{"compound": "orthorhombic S3Ta", "space_group": "Cmcm", "method": "SG4", "mean density of states in a window of roughly ±0.2 eV centred on EF [states/eV per atom]": 0.223}
{"compound": "tetragonal Pt4Sb4Zr3", "space_group": "I-42m", "method": "PET-OMat-S (machine-learned potential)", "elastic stiffness constant C44 [GPa]": 69.16, "νH": 0.300, "speed of sound (longitudinal, polycrystalline) [km/s]": 4.359, "speed of sound (shear waves, polycrystal) [km/s]": 2.329, "Debye temperature ΘD from the average sound velocity [K]": 270.2}
{"compound": "triclinic CaO10Si4Sr", "space_group": "P1", "method": "MACE-MPA-0 (machine-learned potential)", "remark": "doubtful", "frequency of the lowest Γ-point optical mode (negative values denote imaginary frequencies) [cm⁻¹]": 89.99}
{"compound": "orthorhombic MgO2Sn", "space_group": "Imma", "method": "GW (G₀W₀@r2SCAN)", "calculated band gap [eV]": 2.79}
{"compound": "tetragonal Cr2Ge2Sc", "space_group": "I4/mmm", "method": "PBEsol+U", "mean density of states in a window of roughly ±0.2 eV centred on EF [states/eV per atom]": 0.511, "maximum spin magnetic moment on a single atom [μB]": 2.030}
{"compound": "tetragonal GeHf2O8Zr", "space_group": "I-42m", "method": "DFT (PBEsol)", "calculated density [g/cm^3]": 8.386, "mean NN distance [Å]": 1.937, "length of lattice vector a [Å]": 4.973, "c lattice constant [Å]": 10.39}
{"compound": "tetragonal Ag2CdSe4Si", "space_group": "I-42m", "method": "PET-MAD-S 1.6 (machine-learned potential)", "volume per atom [A^3/atom]": 25.7}
{"compound": "Fe4CoTl5", "space_group": "P4/mmm", "method": "DFT (PBEsol)", "remark": "doubtful", "magnetocrystalline anisotropy energy E_MCA (positive favors an easy axis) [meV atom⁻¹]": -0.049}
{"compound": "orthorhombic Co5FeGa6", "space_group": "Immm", "method": "DFT (PBEsol)", "volume per atom [A^3/atom]": 11.6}
{"compound": "monoclinic S8Sn2WZr", "space_group": "C2/m", "method": "PET-OMAD-S (machine-learned potential)", "E_form [eV atom⁻¹]": -0.70}
{"compound": "tetragonal Ag4Mg5Tl", "space_group": "P4/mmm", "system": "under biaxial strain of +1.5% in the (001) plane", "method": "r2SCAN meta-GGA", "mean density of states in a window of roughly ±0.2 eV centred on EF [states/eV per atom]": 0.286, "average in-plane stress (tensile positive) [GPa]": 1.548}
{"compound": "rhombohedral Al3As4In4P3", "space_group": "R3m", "method": "DFT (PBEsol)", "volume per atom [A^3/atom]": 24.7}